Simulation summary

When O2 as a molecular interstitial in an amorphous oxide with cation composition In:Ga = 1:5 (Fermi level at the conduction band minimum, against O2 gas) is calculated with HISS (remark: a learned potential made the glass; not checked against measurements, and a related check on crystals missed; without dispersion), the standard deviation of the formation energy across sites adjacent to voids in charge state 0 is 0.28 eV, the standard deviation of the formation energy across sites adjacent to voids in charge state -1 is 0.31 eV and the standard deviation of the formation energy across sites adjacent to voids in charge state -2 is 0.32 eV.